r2SCAN+D3(BJ) predicts that a (010)-oriented Ga1 In2 N4 Y1 surface (space group Cm, #8) (3.6 Å thin film) has a theoretical bandgap energy of 1.8 eV.
r²SCAN gives a (010)-oriented ordered In0.6Ga0.4P0.6As0.4 surface (space group Imm2, #44) (8.1 Å thin film) a theoretical bandgap energy of 1.2 eV.